* SnGe (space group Imm2, No. 44), -0.5% (001) biaxial strain: GGA-PBE atomic volume 29.6 Å3/atom
* SrHg (space group Pm-3m, No. 221): MACE-MPA-0 (machine-learned potential) (remark: without LO-TO splitting) maximum zone-center phonon frequency (no LO-TO splitting) 76 cm-1
* Mg<sub>3</sub>ZnO<sub>4</sub> (space group Pm-3m, No. 221), +2% (001) biaxial strain: rigid-ion Morse (force field) (remark: without LO-TO splitting) maximum zone-center phonon frequency (no LO-TO splitting) 653 cm-1
* Tl<sub>3</sub>AsO<sub>3</sub> (space group R3m, No. 160): r²SCAN orientationally averaged effective hole mass (harmonic average) 1.027 mₑ
* AgAsSe<sub>2</sub> (space group R-3m, No. 166): PW91 calculated band gap E<sub>g</sub> 0.00 eV [experiment: AgAsSe2 (rocksalt (B1), Fm-3m): band gap 0.9 eV]
* Co<sub>2</sub>Ni<sub>2</sub>VSi<sub>3</sub> (space group Pm, No. 6): RPBE DOS within ~0.2 eV of E<sub>F</sub> 0.534 states/eV per atom
* Nb<sub>3</sub>Mo (space group Fm-3m, No. 225): GGA-PBE (remark: without LO-TO splitting) maximum zone-center phonon frequency (no LO-TO splitting) 234 cm-1
* Ga<sub>6</sub>AlInP<sub>8</sub> (space group Pm, No. 6), [010] axis strained uniaxially by +1.6%: GGA-PBE calculated band gap E<sub>g</sub> 1.26 eV
* RhCo (space group R-3m, No. 166), external pressure of 4 GPa: PBE+rVV10L DOS within ~0.2 eV of E<sub>F</sub> 1.505 states/eV per atom, Fermi-surface average of v<sub>F</sub> 3.608 10⁵ m/s, spin polarization near the Fermi level -18.28 %, largest local spin magnetic moment μ<sub>spin</sub> 1.739 μ_B
* W<sub>6</sub>RhPt (space group P4/mmm, No. 123), +1% (001) biaxial strain: MACE-MPA-0 (machine-learned potential) atomic volume 15.7 Å3/atom
* ZnCdCu<sub>2</sub>F<sub>8</sub> (space group I422, No. 97): r²SCAN largest local spin magnetic moment μ<sub>spin</sub> 0.766 μ_B
* MgZn<sub>5</sub>Se<sub>6</sub> (space group P3m1, No. 156): GGA-PBE (remark: doubtful: it includes the strain energy of another functional's geometry) enthalpy of formation -0.75 eV/atom
* CoRu3Si4 (space group Pm): r²SCAN (remark: doubtful: it includes the strain energy of another functional's geometry) enthalpy of formation -0.53 eV/atom
* IrAl (space group P3m1, No. 156), (0001) biaxial strain, ε<sub>∥</sub> = -3%, ε<sub>⊥</sub> = 0: GGA-PBE DOS within ~0.2 eV of E<sub>F</sub> 0.557 states/eV per atom, strain energy per atom 39.19 meV/atom, mean in-plane stress σ<sub>∥</sub> (positive = tensile) -15.76 GPa
* Ta<sub>6</sub>NbC<sub>7</sub> (space group Immm, No. 71): r2SCAN+SOC (remark: doubtful: it includes the strain energy of another functional's geometry) enthalpy of formation -0.73 eV/atom
* SnSiGe2O8 (space group C2/m), C2/m order with 33% unlike pairs: rigid-ion Morse (force field) atomic volume 9.8 Å3/atom